{"compound": "BaAc9ON8H", "space_group": "P4/mmm", "method": "r2SCAN+rVV10", "theoretical energy gap [eV]": 0.00}
{"compound": "HfZnGaAl intermetallic", "space_group": "Pmmm", "method": "r²SCAN", "theoretical energy gap [eV]": 0.00}
{"compound": "LaAg2GaS4", "space_group": "I222", "method": "DD-r2SCANH with spin-orbit coupling", "theoretical energy gap [eV]": 1.32}
{"compound": "Ca7Zn4Ge6", "space_group": "Cmmm", "method": "r²SCAN", "theoretical energy gap [eV]": 0.00}
{"compound": "K5Li5Tl2Ba5Zn6GeF36", "space_group": "Cm", "method": "HSE", "theoretical energy gap [eV]": 4.88}
{"compound": "HgCd3TeSe3", "space_group": "R3m", "method": "DD-r2SCANH with spin-orbit coupling", "theoretical energy gap [eV]": 0.97}
{"compound": "molybdenum gallium carbide (Mo4Ga2C3)", "space_group": "P-6m2", "method": "r²SCAN", "theoretical energy gap [eV]": 0.00}
{"compound": "ZnGa3ON3", "space_group": "P1", "method": "r2SCAN+rVV10", "theoretical energy gap [eV]": 1.67}
{"compound": "double perovskite Ca2AlNbO6", "method": "HSE", "theoretical energy gap [eV]": 5.10}
{"compound": "Sn2GeO6", "space_group": "P21/c", "method": "HSE", "theoretical energy gap [eV]": 2.93}
{"compound": "calcium magnesium selenide (CaMgSe2)", "space_group": "P4/mmm", "method": "r2SCAN+rVV10", "theoretical energy gap [eV]": 1.96}
{"compound": "magnesium tin sulfide (Mg2SnS4)", "space_group": "P4122", "lab value": "Mg2SnS4 (orthorhombic, Pnma): band gap 2.05 eV (approximate)", "method": "r2SCAN+rVV10", "theoretical energy gap [eV]": 1.87}
{"compound": "LiGaGe3P4", "space_group": "P21/m", "method": "HSE", "theoretical energy gap [eV]": 0.30}
{"compound": "CsAg intermetallic", "space_group": "Cmcm", "method": "HSE06+D3", "theoretical energy gap [eV]": 0.00}
{"compound": "bismuth cadmium bromide (BiCd2Br2)", "space_group": "P21/c", "method": "HSE", "theoretical energy gap [eV]": 0.83}
{"compound": "LaMgNTe", "space_group": "P4/nmm", "method": "HSE", "theoretical energy gap [eV]": 0.00}